{"formula": "Nb3InC", "sg": "Cmcm", "xc": "r²SCAN", "B0 [GPa]": 163}
{"formula": "CrTeSe4", "sg": "P2/m, #10", "xc": "r²SCAN+rVV10", "B0 [GPa]": 36}